Calculated properties

DFT (r2SCAN) run on h-BN (P63/mmc), N on B's site next to a vacancy of B, at the measured lattice, charge +2, C2v symmetry, atom: one of the defect's two N, with 2 N as neighbours (remark: the defect's name may not fit its relaxed structure) finished: highest single-atom vibrational wavenumber with all other atoms frozen = 975 cm^-1, Einstein-oscillator wavenumber ν̃_E for one atom vibrating along its second-stiffest axis in an otherwise rigid lattice = 819 cm^-1, Einstein wavenumber along the softest principal axis (all other atoms fixed) = 320 cm^-1
DFT (r2SCAN) run on 2H-aluminium nitride, C–C complex (C(N)–C(N)), charge +3, Cs symmetry, atom: one of the defect's two C, with 1 C and 4 Al as neighbours finished: highest single-atom vibrational wavenumber with all other atoms frozen = 1017 cm^-1, Einstein-oscillator wavenumber ν̃_E for one atom vibrating along its second-stiffest axis in an otherwise rigid lattice = 649 cm^-1, Einstein wavenumber along the softest principal axis (all other atoms fixed) = 375 cm^-1